Simulation summary

[r²SCAN] rhombohedral ordered Ga0.5Al0.5O (R-3m), (0001) surface plane, terminated by half a layer of Ga, with O beneath: directionally averaged tensile surface stress = -0.6 N/m